Compound & Space group & Case & Functional & Remark & Result \\
\hline
4H-SiC & - & O$_\text{C}$-Sc$_\text{Si}$ complex & DFT-HSE06 & - & binding energy of the complex for O$_\text{C}^{+2}$ + Sc$_\text{Si}^{-1}$ ⇌ (O$_\text{C}$-Sc$_\text{Si}$)$^{+1}$ (positive = bound) 2.51 eV; binding energy of the complex for O$_\text{C}^{+1}$ + Sc$_\text{Si}^{-1}$ ⇌ (O$_\text{C}$-Sc$_\text{Si}$)$^{0}$ (positive = bound) 2.13 eV; binding energy of the complex for O$_\text{C}^{0}$ + Sc$_\text{Si}^{-1}$ ⇌ (O$_\text{C}$-Sc$_\text{Si}$)$^{-1}$ (positive = bound) 1.84 eV \\
InGaZnO$_{4}$ & No. 10 & W$_\text{In}$-H$_\text{i}$ complex, ordered alloy & DFT-HSE06 & W_In–H_i(+4) may not be converged; W_In(+3) may not be converged & binding energy of the complex for W$_\text{In}^{+3}$ + H$_\text{i}^{+1}$ ⇌ (W$_\text{In}$-H$_\text{i}$)$^{+4}$ (positive = bound) -0.66 eV \\